Computed values

A-type NiSi2 contact on silicon doped to 2.5 × 10²⁰ cm⁻³ with 1/3 monolayer of phosphorus in atomic plane 0
functional: LDA
n-type Schottky barrier height: 0.123 eV
work of separation (WoS): 2.69 J m-2
Fermi-level penetration into the slab's own bands: 0.00 eV
log10 of the p-type specific contact resistivity: -8.66 Ω cm²